DFT results

transition-state theory on PBE0-D3(BJ) on r2SCAN+rVV10 geometries run on BSG dielectric containing four boron atoms per 15 silicon atoms (represented by Si30B8O72), one H2O molecule (remark: not checked against measurements; the glass is a bond-switching model; uncertain by an order of magnitude or more; a real film may be far more permeable; in some cells what the saddle joins is unconfirmed, or the barrier is only a lower bound for its path, or a lower path may be missing) finished: lg P at 200 °C (permeability P in mol/(m·s·Pa), dilute permeant, median over 5 cells) = -19.1, lg P at 400 °C (permeability P in mol/(m·s·Pa), dilute permeant, median over 5 cells) = -18.2, lg P at 900 °C (permeability P in mol/(m·s·Pa), dilute permeant, median over 5 cells) = -17.1
transition-state theory on r2SCAN+rVV10 run on amorphous Si44O66 cell representing SiOₓ at x = 1.5, one NH3 molecule (remark: not checked against measurements; the glass is a bond-switching model; may hold only below about 10^3 Pa; for the intact gas, which may also react with the glass; uncertain by an order of magnitude or more; a real film may be far more permeable; in some cells a lower path may be missing, or the gas only turns or shifts at the saddle, or one of the path's saddles is unconfirmed, so the barrier may be too low) finished: lg P at 25 °C (permeability P in mol/(m·s·Pa), dilute permeant, median over 5 cells) = -29.2
transition-state theory on r2SCAN+rVV10 run on ZrSiO4 glass, one Ar atom, at one cell's bottleneck, in a ring of 1 Zr, 6 Si and 7 O atoms, centred 1.68 Å from the nearest atom of the undisturbed glass, closest contact Ar to O 2.60 Å (remark: not checked against measurements; a learned potential made the glass; uncertain by an order of magnitude or more; a real film may be far more permeable) finished: decadic logarithm of the gas permeability coefficient in mol·m⁻¹·s⁻¹·Pa⁻¹ for that cell at infinite dilution and 25 °C = -50.9, decadic logarithm of the gas permeability coefficient in mol·m⁻¹·s⁻¹·Pa⁻¹ for that cell at infinite dilution and 200 °C = -37.4, decadic logarithm of the gas permeability coefficient in mol·m⁻¹·s⁻¹·Pa⁻¹ for that cell at infinite dilution and 400 °C = -30.5, decadic logarithm of the gas permeability coefficient in mol·m⁻¹·s⁻¹·Pa⁻¹ for that cell at infinite dilution and 900 °C = -23.6
transition-state theory on r2SCAN+rVV10 run on Ta2O5 glass, one triplet O2 molecule, at one cell's bottleneck, in a ring of 6 Ta and 6 O atoms, centred 1.67 Å from the nearest atom of the undisturbed glass, closest contact O to O 2.32 Å (remark: not checked against measurements; a learned potential made the glass; bonds of the glass change; the search can miss sites where the gas takes an electron or reacts; uncertain by an order of magnitude or more; a real film may be far more permeable) finished: decadic logarithm of the gas permeability coefficient in mol·m⁻¹·s⁻¹·Pa⁻¹ for that cell at infinite dilution and 25 °C = -50.3, decadic logarithm of the gas permeability coefficient in mol·m⁻¹·s⁻¹·Pa⁻¹ for that cell at infinite dilution and 200 °C = -37.6, decadic logarithm of the gas permeability coefficient in mol·m⁻¹·s⁻¹·Pa⁻¹ for that cell at infinite dilution and 400 °C = -31.0
transition-state theory on PBE0-D3(BJ) on r2SCAN+rVV10 geometries run on Sc2O3 glass, one N2 molecule (remark: not checked against measurements; a learned potential made the glass; for the intact gas, which may also react with the glass; uncertain by an order of magnitude or more; a real film may be far more permeable; in some cells a lower path may be missing, or the gas is partly an ion, which semilocal DFT favours, or one of the path's saddles is unconfirmed, so the barrier may be too low) finished: lg P at 25 °C (permeability P in mol/(m·s·Pa), dilute permeant, median over 5 cells) = -90.9, lg P at 200 °C (permeability P in mol/(m·s·Pa), dilute permeant, median over 5 cells) = -63.0, lg P at 400 °C (permeability P in mol/(m·s·Pa), dilute permeant, median over 5 cells) = -48.9
transition-state theory on r2SCAN+rVV10 run on amorphous GeSe2, one HCl molecule (remark: not checked against measurements; a learned potential made the glass; may hold only below about 10^4 Pa; uncertain by an order of magnitude or more; a real film may be far more permeable; in some cells the gas only turns or shifts at the saddle, or the barrier is only a lower bound for its path, or a lower path may be missing, or the top is approximate, as no saddle converged, or one of the path's saddles is unconfirmed, so the barrier may be too low) finished: lg P at 25 °C (permeability P in mol/(m·s·Pa), dilute permeant, median over 5 cells) = -24.2